First-principles data

According to r2SCAN on PBEsol geometries, copper atoms randomly occupying molybdenum lattice sites in molybdenum [Im-3m, cubic] (c = 6.0/100 per lattice site) has a rough proportion of the projected density of states (PDOS) at the Fermi energy due to molybdenum of 96 % and a rough proportion of the projected density of states (PDOS) at the Fermi energy due to copper of 4 %.